First-principles data

a-InGaZnO4 with 6.9 surface OH sites per nm², band of the bend of OH bonded to Ga and In (the higher in wavenumber of 2 such; one mode per cell) at the reacting site before the step O-H* + HfCl4 → O-HfCl3* + HCl, 1.2 nm² cell by rev-vdW-DF2 (remark: such values missed their lab check in r2SCAN+rVV10; one small patch, and a learned potential made the glass) → harmonic vibrational frequency 1042 cm⁻¹